{"compound": "HfCoSi", "space_group": "Pnma", "system": "(010) surface, 9.5 Å film", "method": "r2SCAN", "electronic density of states near the Fermi level (within about 0.2 eV) [states/eV per atom]": 0.735}
{"compound": "GaSc3Zn2", "space_group": "P-3m1", "system": "(11-20)-oriented surface, thickness t = 4.7 Å", "method": "HSE06", "electronic density of states near the Fermi level (within about 0.2 eV) [states/eV per atom]": 0.831}
{"compound": "La2MgY", "space_group": "I-4m2", "system": "(100)-oriented surface, thickness t = 9.9 Å", "method": "HISS", "electronic density of states near the Fermi level (within about 0.2 eV) [states/eV per atom]": 1.144}
{"compound": "MnRh2Al", "space_group": "Fm-3m", "system": "(110) surface, 8.4 Å film", "method": "PBEsol", "electronic density of states near the Fermi level (within about 0.2 eV) [states/eV per atom]": 0.845, "spin polarization near E_F [%]": 50.59, "highest spin moment of any atom [μ_B]": 3.766}
{"compound": "LaCuAuGe2", "space_group": "I-4m2", "system": "(100) surface, 4.3 Å film", "method": "r2SCAN", "electronic density of states near the Fermi level (within about 0.2 eV) [states/eV per atom]": 0.335}
{"compound": "Ge2LaPdSi", "space_group": "I4mm", "system": "(100)-oriented surface, thickness t = 11.1 Å", "method": "HSE12s", "electronic density of states near the Fermi level (within about 0.2 eV) [states/eV per atom]": 0.347}
{"compound": "Cu5Ni", "space_group": "P-3m1", "system": "(10-10)-oriented surface, thickness t = 4.3 Å", "method": "HISS", "electronic density of states near the Fermi level (within about 0.2 eV) [states/eV per atom]": 0.215, "spin polarization near E_F [%]": -2.24, "highest spin moment of any atom [μ_B]": 0.970}
{"compound": "BaSn3", "system": "slab cut parallel to the (0001) plane, about 8 Å thick, with gallium in place of the outermost tin", "method": "LDA", "remark": "doubtful", "electronic density of states near the Fermi level (within about 0.2 eV) [states/eV per atom]": 0.382}
{"compound": "C2GeTi4Zn", "space_group": "P-6m2", "method": "PBEsol", "electronic density of states near the Fermi level (within about 0.2 eV) [states/eV per atom]": 0.509, "G_H [GPa]": 96.61, "Hill Young's modulus E_H [GPa]": 238.2, "C11 [GPa]": 304.1, "C12 [GPa]": 85.02, "C13 [GPa]": 73.64}
{"compound": "GaNiRh2Sc4", "space_group": "R-3m", "system": "(10-10)-oriented surface, thickness t = 6.5 Å", "method": "r2SCAN", "electronic density of states near the Fermi level (within about 0.2 eV) [states/eV per atom]": 0.700}
{"compound": "Se4SnZr", "space_group": "Pmn21", "system": "two-dimensional structure, 3 ML", "method": "vdW-DF-cx", "electronic density of states near the Fermi level (within about 0.2 eV) [states/eV per atom]": 0.288}
{"compound": "CuHfSc", "system": "slab cut parallel to the (100) plane, about 8 Å thick, with nickel in place of the outermost copper", "method": "PBEsol", "electronic density of states near the Fermi level (within about 0.2 eV) [states/eV per atom]": 1.260, "spin polarization near E_F [%]": 5.57, "highest spin moment of any atom [μ_B]": 0.204}